With HSE06, we obtain for a (010) surface slab of Cs4RuO4 (ca. 13 Å thick, in the ordered crystal's own setting, outermost O sites occupied by S) (remark: doubtful) a calculated band gap of 0.34 eV.
Calculations on a (010) surface slab of Pt5In (slab thickness ca. 8 Å, Miller indices {110} referred to the underlying cubic lattice) with optB86b-vdW yield a work function of 5.43 eV.
Calculations on neutral Li at an interstitial site in Mg4SnSiO8 (space group P3m1, #156) (42 atoms per supercell, pure elements as reference) with LDA (remark: doubtful: it includes the strain energy of another functional's geometry) yield a defect formation energy of -1.14 eV.
With SOGGA, we obtain for an Au dopant on a Cu site (site 1 of 3) in Ca2Cu4Ga3Si (space group P-4m2, #115) (25% Au substitution) (remark: doubtful) a density of states within about 0.4 eV of the Fermi level of 0.401 states/eV per atom.
Calculations on Cr3MnGa2 (space group P4mm, #99) with HSE06 yield a density of states within about 0.4 eV of the Fermi level of 0.479 states/eV per atom.
Calculations on the (10-11) Pt7Ag6 surface (space group R-3m, #166) (13.5 Å thick film) with r2SCAN yield a density of states within about 0.2 eV of the Fermi level of 0.538 states/eV per atom.
With r2SCAN, we obtain for Hf3FeN (space group Cmcm) a lattice constant a of 3.219 Å, a lattice constant b of 11.10 Å and a lattice constant c of 8.628 Å.
Calculations on the (100) CrIr surface (space group Pmma, #51) (12.5 Å thick film) with PBEsol yield a calculated band gap of 0.00 eV.
With HSE06, we obtain for the (101) Nb3Pd2 surface (space group I4/mmm, #139) (8.3 Å thick film) a work function of 4.17 eV.
Calculations on a Mn dopant on a Mo site (site 2 of 3) in TiNbMo6 (space group P4/mmm, #123) (1 of 24 replaced) with PBEsol yield a substitution energy of 0.59 eV.
With PET-OMat-S (machine-learned potential), we obtain for the (100) Ca3HfZr2N6 surface (space group C2/m, #12) (7.0 Å thick film) a surface energy of 0.93 J/m².
Calculations on the (010) PtPdTe2Se2 surface (space group Pc, #7) (13.0 Å thick film) with optPBE-vdW yield a work function of 4.64 eV.